DFT results

## tetragonal (P42/nmc) HfO₂ co-doped with 6.25 at.% Si and 6.25 at.% Ti (cation basis), fully relaxed, single Hf₂₈Si₂Ti₂O₆₄ SQS
r2SCAN+rVV10 results
remark: the tetragonal cell is distorted, and is tetragonal only on average
Bader charge of Si (average): 3.32 e
Bader charge of Hf (average): 2.74 e
Bader charge of Ti (average): 2.37 e
Bader charge of O (average): -1.38 e